r2SCAN+SOC run on Pd3In (Pmmn), (1 0 0) surface plane, t_film = 9.2 Å finished: work function = 4.8 eV
DFT-PBEsol run on ZrPtPd2 (Cmcm), (0 0 1) surface plane, t_film = 6.9 Å finished: work function = 5.0 eV
r2SCAN+D3(BJ)+SOC run on BaPt2Ga2 (P4/nmm), (1 0 0) surface plane, t_film = 8.9 Å finished: work function = 3.4 eV
WC run on Ca2MgNi2 (Immm), (1 0 0) surface plane, t_film = 12.4 Å finished: work function = 2.5 eV
DFT-PBEsol run on Ta11Ru (Immm), (001) surface, 6.9 Å film finished: work function = 4.9 eV
DFT-PBEsol run on Ta5S8, free-standing 2D crystal finished: work function = 5.8 eV
DFT-HSE06 run on TiRh5Zn2 (I4/mmm), (100) surface, 5.9 Å film finished: work function = 4.8 eV
DFT-r2SCAN run on Pt, (10-10) slab, ~10 Å thick, outermost Pt replaced by Ir finished: work function = 5.7 eV
DFT-PBEsol run on Sc6Sn2O, (0001) slab, approximately 10 Å thick, indexed in the ordered unit cell, with Y on the outermost Sc sites finished: work function = 3.5 eV
DFT-PBEsol run on Sc2ZrIn (I-4m2), (100) surface, 6.5 Å film finished: work function = 3.6 eV
DFT-PBEsol run on Sr2PtZn (P21/m), (0 1 0) surface plane, t_film = 8.8 Å finished: work function = 2.8 eV
DFT-PBEsol run on Sn2Si3C2Ge3 (I-4m2), (1 0 0) surface plane, t_film = 7.5 Å (remark: doubtful: the cells may differ in a second way, such as a distortion that only some of them made, so their differences needn't come from the stated change) finished: work function = 4.8 eV
r2SCAN+SOC run on HfZr3CN3 (P4mm), (1 1 0) surface plane, t_film = 6.9 Å finished: work function = 2.3 eV
DFT-r2SCAN run on VHf3NbC5 (Imm2), (0 1 0) surface plane, t_film = 4.5 Å finished: work function = 3.1 eV
DFT-PBEsol run on AuCu2 (I4/mmm), (110) surface, 6.5 Å film finished: work function = 5.0 eV
DFT-PBEsol run on Mg3IrAu2 (P4/mmm), (1 1 0) surface plane, t_film = 6.6 Å finished: work function = 4.2 eV